First-principles data

r²SCAN+rVV10 gives a cubic LaS(100)/rock-salt MgO(100) junction a minimum atom–atom distance between film and substrate of 2.93 angstrom and an interface dipole potential of 0.531 eV.
r²SCAN+rVV10 predicts that Fm-3m Al(110) on P21/c Pb2O3(100) has a minimum atom–atom distance between film and substrate of 1.75 angstrom and an interface dipole potential of -0.0419 eV.